At the r2SCAN with HSE06 band edges level, O(i) in Na2LuMoO8P (space group Ibca, #73) shows a transition level above valence band (-1/-2) of 3.48 eV and a transition level below conduction band (-1/-2) of 2.23 eV. At the r2SCAN level, a nearest-neighbor Ca(Hf)–Ca(Hf) pair in baddeleyite-type HfO2 (remark: the host may rearrange around Ca_Hf–Ca_Hf(-1); the host may rearrange around Ca_Hf–Ca_Hf(-2)) shows a transition level above valence band (-1/-2) of 0.42 eV. According to r2SCAN+rVV10, YO4N (space group Aem2, #39) has a computed band gap of 3.37 eV. According to r2SCAN with HSE06 band edges, F on O's site in Li5AlO4 (space group Pbca) (site 8c at 0.23 0.24 0.75) has a zero phonon line (hole capture at charge 0) of 5.65 eV, a relaxation energy (hole capture at charge 0) of 2.19 eV, a mean phonon energy (hole capture at charge 0) of 55 meV, a lower bound on the Huang Rhys factor (hole capture at charge 0) of 39.6, a classical barrier to nonradiative capture (hole capture at charge 0) of 1.36 eV and an emission peak if radiative (hole capture at charge 0) of 3.45 eV. According to r2SCAN+rVV10, the (001) face of C7H8BNO2 (space group P212121, #19) (top layer H, then CH, H, H, CO, H, BO, C, HN and CH, from the bulk band edges) has an ionization potential of 6.03 eV. According to r2SCAN with HSE06 band edges, Sb(Zr) in zirconium oxide (ZrO2) (space group Pca21, #29) (growth conditions giving the lowest defect formation energy) has a formation energy with Fermi level in mid gap of 0.54 eV. According to r2SCAN with HSE06 band edges, P(S) in arsenopyrite (FeAsS) has a unpaired electrons (charge 0) of 1 and a unpaired electrons (charge -1) of 0.00. At the r2SCAN level, the (11-1) face of PtCu2Y2Ba3O10 (space group C2/m, #12) (top layer O, then BaCu, from the bulk band edges) shows an electron affinity of 2.66 eV. According to r2SCAN+rVV10, TlOsO3 (space group R-3) has a sizes of spin moments (with spin-orbit coupling, Os) of 1.07 μB. According to HSE06, a nearest-neighbor Al(Si)–C(N) pair in sinoite (Si2N2O) has a transition level above valence band (0/-1) of 1.24 eV, a transition level below conduction band (0/-1) of 5.37 eV, a transition level above valence band (-1/-2) of 3.82 eV and a transition level below conduction band (-1/-2) of 2.78 eV. At the HSE06 level, the (110) surface of Mg5SeS4 (space group I4/mmm) (ending in Mg5SeS4 over Mg5SeS4, from the bulk band edges) shows an electron affinity of 2.29 eV. At the r2SCAN+U+rVV10 level, ScFeO2Br2 (space group Pmm2, #25) shows a formation energy of -2.15 eV per atom. At the r2SCAN level, the (01-12) face of lanthanum aluminum hydride (LaAlH6) (space group R-3m, #166) (top layer H, then 2 H, from the bulk band edges) shows an electron affinity of 3.21 eV. According to HSE06, V(O) in ordered Ba0.25Sr0.75O (space group Cmmm, #65) (Wyckoff position 4h (0.26, 0, 0.5)) (remark: further charges may be stable) has a transition level above valence band (+2/+1) of 2.37 eV, a transition level below conduction band (+2/+1) of 1.79 eV, a transition level above valence band (+1/0) of 3.87 eV and a transition level below conduction band (+1/0) of 0.30 eV. At the r2SCAN+U level, the (100) surface of Ba2NiWO6 (space group Fm-3m) (ending in O over 2 Ba, from the bulk band edges) shows an ionization potential of 4.19 eV. According to r2SCAN, V(Hf)^{×} in rocksalt HfC (Hf-rich chemical potentials) has a formation energy of 9.26 eV.